Simulation summary

r2SCAN+SOC predicts that Au-site Hg (site 3 of 4) in Pd3Au8 [C2/m] (substitution level 1/24) (remark: doubtful: it includes the strain energy of another functional's geometry) has a substitution energy of -0.12 eV.
r²SCAN gives In-site Cd (site 4 of 4) in In4Ga2N3As3 [P3m1] (substitution level 1/16) a substitution energy of 0.34 eV.
r2SCAN+rVV10 gives Si substituting for Se in Cu2ZnSnSe4 [I-42m] (1 in 16) a substitution energy of 2.43 eV.
MACE-MPA-0 (machine-learned potential) predicts that Si substituting for Ga (site 1 of 5) in Ga5Al3P3As5 [P3m1] (1 in 15) has a substitution energy of 0.83 eV.
r²SCAN predicts that Ru-site Cu in RuZnSn4 [I4/mcm] (substitution level 1/4) (remark: doubtful) has a substitution energy of 2.40 eV.
r²SCAN gives Ga-site Cd in ordered YZn2Ga0.5Al1.5 [P-4m2] (substitution level 1/4) a substitution energy of 0.46 eV.
HSE06 gives Te-site I in a sheet of Ga2S2Te (substitution level 1/12) (remark: doubtful: it includes the strain energy of another functional's geometry) a substitution energy of -0.26 eV.
vdW-DF-cx gives Se-site Cl in Y2PdSe [R-3m] (substitution level 1/7) (remark: doubtful: it includes the strain energy of another functional's geometry) a substitution energy of -0.04 eV.
r2SCAN+D4 gives F-site Cl in Cs4HF3 [Pm-3m] (substitution level 1/12) a substitution energy of 1.56 eV.
rev-vdW-DF2 gives Ti substituting for Ni in O1-NiO2 [P-3m1] (1 in 9) a substitution energy of -5.92 eV.
PET-OMat-S (machine-learned potential) predicts that Ge substituting for N in AgCNS [Pnnm] (1 in 8) has a substitution energy of 2.83 eV.
rMS-RPBEl predicts that substitutional Hf in face-centered cubic Zr (substitution level 1/27) (remark: doubtful: it includes the strain energy of another functional's geometry) has a substitution energy of 0.08 eV.